First-principles data

compound & symmetry & system & method & result \\
\hline
Na20 P3 Sr6 & P-3 & wavelength: 633, thickness: 10 & DFT-PBEsol & CIELAB yellow-blue coordinate b* 9; CIELAB chroma 11; α_sol (flat surface) 26 %; light transmittance τ_v of a layer of thickness 10 nm under daylight illumination 76 %; width of the photon-energy range with indefinite permittivity 0.15 eV; reflectance difference between polarizations at 633 nm 18 points \\
Sb1 Te3 Th4 & Pm-3m & wavelength: 800, thickness: 10 & DFT-PBEsol & CIELAB yellow-blue coordinate b* -3; CIELAB chroma 8; α_sol (flat surface) 45 %; light transmittance τ_v of a layer of thickness 10 nm under daylight illumination 56 %; width of the photon-energy range with indefinite permittivity 0.00 eV; reflectance difference between polarizations at 800 nm 0 points \\
F3 Li8 O1 & R-3m & wavelength: 633, thickness: 10 & DFT-PBE & CIELAB yellow-blue coordinate b* 2; CIELAB chroma 2; α_sol (flat surface) 35 %; daylight transmission through a film of thickness 10 nm 97 %; width of the photon-energy range with indefinite permittivity 2.39 eV \\
O9 P2 Sr4 Ti5 & P4/mbm & wavelength: 555, thickness: 200 & DFT (r2SCAN) & CIELAB yellow-blue coordinate b* -7; CIELAB chroma 9; α_sol (flat surface) 70 %; light transmittance τ_v of a layer of thickness 200 nm under daylight illumination 8 %; width of the photon-energy range with indefinite permittivity 0.06 eV; reflectance difference between polarizations at 555 nm 6 points \\